Task: estimate the r2SCAN result for CaMgIn in P4/nmm.
Answer: hyperbolic bandwidth 0.28 eV and avg. Im ε_inter for λ from 800 to 2500 nm 24

Task: estimate the r²SCAN+rVV10 result for Ca4 Se5 Y1 in I4/m.
Answer: hyperbolic bandwidth 0.00 eV and avg. Im ε_inter for λ from 800 to 2500 nm 1.2

Q: What does r2SCAN give for Ga1 Rh1 Zr4 in I422?
A: The hyperbolic bandwidth is 0.00 eV and the avg. Im ε_inter for λ from 800 to 2500 nm is 60.

Q: What does r2SCAN give for As3 Ca4 La2 O2 in I4/mmm?
A: The hyperbolic bandwidth is 0.39 eV and the avg. Im ε_inter for λ from 800 to 2500 nm is 1.5.

Task: estimate the r2SCAN result for Al3 Cu1 in P4_2/n.
Answer: hyperbolic bandwidth 0.00 eV and avg. Im ε_inter for λ from 800 to 2500 nm 84

Task: estimate the r2SCAN result for Mo1 Sb2 V5 in P-4m2.
Answer: hyperbolic bandwidth 0.00 eV and avg. Im ε_inter for λ from 800 to 2500 nm 45

Q: What does r2SCAN give for Ag2 Ca1 In2 in C2/m?
A: The hyperbolic bandwidth is 0.00 eV and the avg. Im ε_inter for λ from 800 to 2500 nm is 28.

Task: estimate the r2SCAN result for CaAg2Ga in R-3m.
Answer: hyperbolic bandwidth 0.00 eV and avg. Im ε_inter for λ from 800 to 2500 nm 32

Q: What does r²SCAN+rVV10 give for YTe2S in Cmcm?
A: The hyperbolic bandwidth is 2.21 eV and the avg. Im ε_inter for λ from 800 to 2500 nm is 9.6.

Q: What does r2SCAN give for Sc2Au4Al3 in Cmce?
A: The hyperbolic bandwidth is 0.00 eV and the avg. Im ε_inter for λ from 800 to 2500 nm is 52.

Task: estimate the r2SCAN result for Y2Cu3Zn in Cm.
Answer: hyperbolic bandwidth 0.00 eV and avg. Im ε_inter for λ from 800 to 2500 nm 49

Q: What does r2SCAN give for Ba2CaPt7B2 in R-3m?
A: The hyperbolic bandwidth is 0.00 eV and the avg. Im ε_inter for λ from 800 to 2500 nm is 39.

Task: estimate the r2SCAN result for In2 Mg7 in P-31m.
Answer: hyperbolic bandwidth 0.00 eV and avg. Im ε_inter for λ from 800 to 2500 nm 64

Task: estimate the r2SCAN result for Mg14 Si1 Zn1 in P-6m2.
Answer: hyperbolic bandwidth 0.00 eV and avg. Im ε_inter for λ from 800 to 2500 nm 83

Q: What does r2SCAN give for Al3 Ca2 Ru1 in R-3m?
A: The hyperbolic bandwidth is 0.00 eV and the avg. Im ε_inter for λ from 800 to 2500 nm is 30.

Task: estimate the r2SCAN result for In6 Mg1 Sr1 in P4/mmm.
Answer: hyperbolic bandwidth 0.00 eV and avg. Im ε_inter for λ from 800 to 2500 nm 48

Task: estimate the r2SCAN result for Ag1 Ga11 In1 in C2/m.
Answer: hyperbolic bandwidth 0.00 eV and avg. Im ε_inter for λ from 800 to 2500 nm 111

Task: estimate the r2SCAN result for Rh3 Sn2 Y1 in P6mm.
Answer: hyperbolic bandwidth 0.00 eV and avg. Im ε_inter for λ from 800 to 2500 nm 30

Q: What does r2SCAN give for Ba1 In7 in P4/mmm?
A: The hyperbolic bandwidth is 0.00 eV and the avg. Im ε_inter for λ from 800 to 2500 nm is 36.

Q: What does r²SCAN+rVV10 give for In2 La1 Sb1 in P4/mmm?
A: The hyperbolic bandwidth is 0.00 eV and the avg. Im ε_inter for λ from 800 to 2500 nm is 44.

Q: What does r2SCAN give for Fe1 Rh1 V2 in P4/mmm?
A: The hyperbolic bandwidth is 0.00 eV and the avg. Im ε_inter for λ from 800 to 2500 nm is 44.

Q: What does r2SCAN give for La2Rh3AgGe4 in P-4m2?
A: The hyperbolic bandwidth is 0.00 eV and the avg. Im ε_inter for λ from 800 to 2500 nm is 42.

Q: What does r2SCAN give for Ag6 Sc1 Zr1 in C2/m?
A: The hyperbolic bandwidth is 0.00 eV and the avg. Im ε_inter for λ from 800 to 2500 nm is 36.

Task: estimate the r2SCAN result for Au1 Sc2 Zn3 in Fmmm.
Answer: hyperbolic bandwidth 0.00 eV and avg. Im ε_inter for λ from 800 to 2500 nm 32